DFT results

heterobilayer with PtSe2 on top of polar CuBiP2Se6, √3×√3 on 1×1, 30° twist, polar layer lattice-matched by strain, its polarization P directed toward PtSe2, contact at its Cu-side surface by HSE06 on r2SCAN+rVV10 geometries (remark: not checked against measurements) -> conduction band discontinuity, E_c(PtSe2) − E_c(polar layer) -0.712 eV, PtSe2 CBM referenced to the vacuum level on the polar-layer side -4.341 eV